wurtzite AlN doped with 45.8% Sc on the cation sites, fully relaxed, single Al26Sc22N48 SQS, single domain by r2SCAN+rVV10 (remark: functionals disagree widely) => substrate-clamped piezoelectric response d33,f along c 23.97 pm/V
holes self-trapped as a peroxide in the +2 charge state in amorphous indium zinc oxide (In:Zn atomic ratio 1:5), on atoms within a few Å of an O site at the top of the valence band, originally bonded to Zn at 1.90 Å, Zn at 1.98 Å, Zn at 1.98 Å, Zn at 2.18 Å, Zn at 2.29 Å by DD-PBE0 (remark: a learned potential made the glass; not checked against measurements, and a related check on crystals missed; one site in one model) => (+2/0) thermodynamic transition level below the conduction band edge 1.68 eV, (+2/0) thermodynamic transition level above the valence band edge 0.99 eV